At the r2SCAN on HSE06 geometries level, the Zr-O pair (Zr$_{Si}$–O$_{i}$) in alpha-quartz silicon dioxide (space group #154) (charge -1, spin 1/2, about C1 symmetry, nucleus: Si with 5 O at 1.66 to 1.79 Å, 1.79 Å from the atom with the most spin) (remark: the isotropic part lacks core polarization) shows a ²⁹Si a$_{iso}$ of 37.2 MHz and a ²⁹Si anisotropic hyperfine parameter b (with A∥ = a + 2b) of -1.13 MHz.

At the r2SCAN+rVV10//rev-vdW-DF2 level, the reaction H2* → 2 H* on Al/Sc-terminated Al3Sc(111) precovered with 6.0 I per nm² (1.16 nm² cell) (remark: not checked against measurements) shows a Δ$_{r}$E for separately adsorbed species of -0.72 eV.

At the level of a mean-field microkinetic model on RPBE//rev-vdW-DF2 (worse than guessing on published processes), thermal ALD of HfSi on Si-terminated HfSi(210) (axes b < c < a) from HfBr4, then SiHCl3, then H2 (doses: 10 Pa for 2 s then 100 Pa for 10 s then 100 Pa for 10 s, with 5 s purges) (remark: this model missed its lab check; some by-products' volatility is assumed; no growth of HfSi; that may be false, as this functional puts deposition too far uphill; not yet steady) shows a net Hf deposition per ALD cycle at 100 °C of 0.00 atoms/nm², a net Si deposition per ALD cycle at 100 °C of 0.023 atoms/nm², a net Hf deposition per ALD cycle at 200 °C of 0.00 atoms/nm² and a net Si deposition per ALD cycle at 200 °C of 0.036 atoms/nm².

At the r2SCAN level, the O-vacancy pair (O$_{i}$–V$_{Zr}$) in Zr$_{4}$Al$_{3}$ (space group #191) (vacancy on the 2d Zr site) (remark: only metastable, as the same atoms are lower as a pair) shows a defect relaxation volume (189-site supercell) of -1.0 Å³, a distance from the point-defect atom to the closest zirconium atom of 2.12 Å, a distance from the O defect atom to the center of the vacant site of 1.63 Å and a Bader charge of the O defect atom of -1.37 e.

According to rev-vdW-DF2, a substitutional Zn atom in the top layer of Cu(100) has a height of Zn relative to the top atomic plane of the clean surface of 0.13 Å, a displacement Δr of Zn from its nominal lattice site of 0.13 Å, a nearest-neighbor Zn–Cu distance of 2.56 Å, a Bader charge of the zinc atom of 0.18 e and a maximum relaxation distance of any host atom of 0.02 Å.

According to r2SCAN+rVV10, the reaction PH3(g) → PH2* + H* (dissociative adsorption; PH2 goes to the N atom and H to the In atom) at two bonded surface atoms (bare In and bare N) on clean InN(10-10) (1.61 nm² cell) has a R(P-N) in the transition-state geometry, new bond of 1.65 Å, a R(H-In) in the transition-state geometry, new bond of 2.17 Å, a TS bond length of the P–H bond that is cleaved of 1.68 Å and a minimum possible magnitude of the imaginary frequency at the saddle point of 678 cm^-1.

According to r2SCAN, a Zn atom (with a share of the trapped electrons; neighbours O at 1.94 and 1.94 Å; nearest metal Ga at 2.47 Å; 1.29 Å from the defect) at an O vacancy (charge 0; the missing O was bonded to 1 Ga and 2 Zn; nearest metals Zn at 1.3 Å, Ga at 1.6 Å, Zn at 2.2 Å, Zn at 3.4 Å and Ga at 3.4 Å) in amorphous Ga-Zn-O with Ga:Zn = 1:2 (remark: not checked against measurements; a learned potential made the glass; with the core hole its sign may differ) has an initial-state Zn 1s core-level shift (CLS) from the mean Zn binding energy in the defect-free film of 0.69 eV and an initial-state zinc 1s core-electron binding energy minus that of the same atom without the defect of 1.22 eV.

At the HSE06 level, the La-vacancy pair (La$_{Al}$–V$_{O}$) in α-aluminum oxide (space group #167) (charge -1, spin 1/2, about C1 symmetry, nucleus: Al with 5 O at 1.87 to 2.06 Å, 2.96 Å from the atom with the most spin) (remark: the isotropic part lacks core polarization) shows a ²⁷Al Fermi contact coupling A$_{iso}$ of -45.8 MHz and an axial part b of the aluminum-27 hyperfine interaction (A∥ = A$_{iso}$ + 2b) of 1.73 MHz.

At the r2SCAN level, the Ge-Mg pair (Ge$_{C}$–Mg$_{C}$) in carbon (space group #227) (in its lowest form at each charge) shows a lowest eigenvalue of the elastic dipole tensor in charge state 0 (positive for lattice expansion) of 16.3 eV, a median of the three elastic dipole tensor eigenvalues for the defect with charge 0 (positive when the crystal tends to expand) of 66.7 eV and a highest principal component of the elastic dipole tensor, P$_{max}$ (charge state 0, positive for expansion of the host) of 66.7 eV.

According to r2SCAN, an O atom (bonded to 4 In; 3.38 Å from the defect) at interstitial H (charge +1; as a hydroxyl; nearest metals Ga at 2.5 Å, In at 2.5 Å, In at 2.6 Å, In at 2.6 Å and In at 3.1 Å) in amorphous In-Ga-O with In:Ga = 3:1 (remark: such values missed their lab check; a learned potential made the glass) has a C_Q(¹⁷O) of 2.55 MHz and a η (EFG) of 0.55.

According to CCSD(T)//ωB97X-D3(BJ), the gas-phase oxidative addition RhH(CO)3 + HF → RhH2F(CO)3 (remark: the same calculation in ωB97M-V missed its lab check on transition metals' reaction enthalpies) has a Δ$_{r}$H(298 K) of 55.5 kJ mol⁻¹.

At the RPBE on r2SCAN geometries level, Sc solute in tungsten disilicide (space group #139) (rich limits set by the pure elements or spontaneous vacancies, ignoring other compounds) (remark: the same calculation in r2SCAN missed its lab check; may not be converged with the cell's size; this route is in doubt) shows an equilibrium activation energy Q for diffusion via W vacancies in the W-rich limit, measured from its lowest-energy site of 9.15 eV and an equilibrium activation energy Q for diffusion via W vacancies in the Si-rich limit, measured from its lowest-energy site of 8.19 eV.

At the binary-encounter-Bethe (BEB) theory on Hartree-Fock orbitals with an ωB97M-V threshold level, gaseous SiMeI3 (name: triiodo(methyl)silane) (remark: this method missed its lab check) shows a maximum total electron-impact ionization cross section of 20.8 Å².

According to HSE06, an extra oxygen atom in an interstitial position near the SiO$_{2}$/SiC(1$\bar{1}$00) boundary (4H polytype) (0.1 Å into the amorphous SiO2 from interface 2, bonded to 3 Si at charge +2, bonded to 2 Si at charge -2) (remark: one site in one model; shallow levels aren't counted; includes a wider rearrangement of the stack; its rebonding leaves an atom further out short of a bond; the defect moves or rebonds away from this site; its depth differs with its charge) has a stable charge state at the VBM of 4H-SiC of 2 e and an equilibrium charge state at E$_{F}$ = E$_{C}$ in 4H-SiC of -2 e.

According to ωB97M-V//r2SCAN+rVV10, the ligand transfer F* + AlH(CH3)2 → H* + AlF(CH3)2, which hands H to a top In atom (originally bonded to 6 F) on InF$_{3}$ (01$\bar{1}$2) surface (1.17 nm² cell) (remark: r2SCAN+rVV10 missed its lab check on barriers; no saddle was found; the barrier from the intact adsorbed state is unknown) has a largest cumulative energy rise from any state to a later one on the reaction and desorption pathway of 1.92 eV.

At the r2SCAN+rVV10//rev-vdW-DF2 level, the reaction Ni(CH2CHCH2)(Cp)* → Ni(cyclo[CCHCHCHCH])(CH2CHCH2)* + H* on Ni/Si-terminated NiSi(111) precovered with 4.3 I per nm² (1.16 nm² cell) (remark: the same calculation in rev-vdW-DF2 missed its lab check on clean surfaces' barriers; the barrier may be too high, as the path starts above the reactants' lowest state; the layer rearranges into a higher form than its reference, and a lower one may exist; any barrier to entering the layer is left out) shows a transition-state energy referenced to the vapour-phase reactant of -0.04 eV.

According to r2SCAN+rVV10 on rescaled r2SCAN geometries, an interstitial F atom (F$_{i}$) in niobium mononitride (space group #187) (most stable site, F next to 3 Nb and 6 N, F taken from HF with release of H2) (remark: not checked against measurements) has a solution energy without ZPE correction of 3.17 eV and a dissolution energy with r2SCAN zero-point correction of 3.16 eV.

According to BEEF-vdW on rev-vdW-DF2 geometries, an ordered monolayer of the alcohol C4H10O (R-OH → RO* + H*, R = butyl, H* on a surface anion) on bare monoclinic ZrO2(-111) (2.25 molecules per nm², 1 per cell) (remark: not checked against measurements) has a SAM formation energy per molecule vs the unfunctionalized surface and gas-phase precursor (negative if exothermic) of -1.26 eV.

At the rev-vdW-DF2//r2SCAN+rVV10 level, the reaction Hf(NH2)3* + F* + NH3(g) → Hf(NH2)4* + HF(g) at a top Hf atom (originally bonded to 6 F) on HfF$_{4}$ (100) surface (1.52 nm² cell) (remark: not checked against measurements) shows a reaction energy of the ligand's uptake of 1.18 eV.

According to LDA, ZnO, layered hexagonal, buckling suppressed by constraint, Ca dopant on 16.7% of cation sites (stress-free, one quasi-random Zn40Ca8O48 cell) (remark: the same calculation in HSE06 missed its lab check) has a calculated energy gap (counting any defect levels) of 1.32 eV.

At the r2SCAN+rVV10 level, a surface O atom (bonded to Zn and 2 Ga, and to Hf of the adsorbate; 0.6 Å below the adsorbate-free surface's top heavy atom) beside the adsorbed product of the step O-H* + O-Hf(NEtMe)3* → (O)2Hf(NEtMe)2* + HNEtMe (earlier: Hf(NEtMe)4 binds at O-H and loses NEtMe as HNEtMe) on amorphous InGaZnO$_{4}$ with 6.9 OH groups/nm² (coverage 0.86 per nm²) (remark: one small patch, and a learned potential made the glass; the surface is metastable, as it has a lower form; the product may have lower forms) shows a length of the O–Zn bond of 1.94 Å, a minimum bond distance r$_{min}$(O–Ga) of 1.98 Å, a maximum bond distance r$_{max}$(O–Ga) of 2.09 Å and an interatomic distance of the O-Hf bond (substrate to adsorbate) of 2.27 Å.

According to r2SCAN+rVV10, an interstitial Mo atom (Mo$_{i}$) in ordered GeSe$_{0.75}$S$_{0.25}$ (space group #2) (an ordered alloy) (remark: this charge state isn't settled) has a Bader charge of the Mo atom in charge state +2 of 0.96 e and a Bader charge of the Mo atom in charge state 0 of 0.62 e.

At the HSE06 ΔSCF on r2SCAN+rVV10 geometries level, a C atom (in C4H10Al; bonded to 2 H, C and Al, and to Ga of the surface) of reacted AlEt3 (split into C4H10Al (on Ga and O) and C2H5 (on Ga)) on bare (010) face of beta-Ga$_{2}$O$_{3}$ (coverage 0.73 per nm²) (remark: its lab check passed, but had no case like this; the surface is metastable, as it has a lower form; other products may be lower) shows a C 1s BE (vs. E$_{vac}$ of the adsorbate-free surface, one-point calibration to experiment) of 290.64 eV.

According to LAK with a full core hole on r2SCAN geometries, an O atom (neighbours Ga at 1.82 Å (which has 4 O), Ga at 1.86 Å (5 O), Ga at 2.10 Å (5 O); 2.21 Å from the defect) at an O vacancy (charge +2; the missing O was bonded to 3 Ga; nearest metals Ga at 2.0 Å, Ga at 2.0 Å, Ga at 2.3 Å, Ga at 2.8 Å and Ga at 3.0 Å) in amorphous In-Ga-O with In:Ga = 1:5 (1 eV broadening, energy scale calibrated to ZnO's measured peak) (remark: such values missed their lab check; a learned potential made the glass) has an O K-edge absorption onset at a cross section of 0.25 Mb of 531.66 eV, a centre of gravity of the oxygen K-edge X-ray absorption spectrum over 528–548 eV of 539.11 eV, an O K-edge NEXAFS peak position (1st of 3) of 534.5 eV, a hν at the 2nd of 3 O K-edge absorption maxima of 538.8 eV and an energy position of peak 3 of 3 in the O K-edge absorption spectrum of 545.5 eV.